nitrogen substituting for oxygen near the interface of amorphous Al2O3 on amorphous InGaZn4O7, 2.2 Å into the amorphous InGaZn4O7 from interface 1, at a site bonded to 4 Zn by HISS (remark: one site in one model; a metastable level in HSE06; includes a wider rearrangement of the stack; not converged with the cell's size; the same calculation in HSE06 missed its lab check) → +4/+3 CTL referenced to the VBM of amorphous InGaZn4O7 2.40 eV, +3/+2 CTL referenced to the VBM of amorphous InGaZn4O7 1.49 eV
aluminum substituting for hafnium near the interface of amorphous HfO2 on amorphous InGaZn4O7, 1.0 Å into the amorphous HfO2 from interface 1, at a site bonded to 5 O by r²SCAN (remark: one site in one model; the glass itself may hold the carrier; involves a charge at which the stack's own anions bond to each other; not converged with the cell's size; the same calculation in HSE06 missed its lab check) → +1/-1 CTL referenced to the VBM of amorphous InGaZn4O7 0.43 eV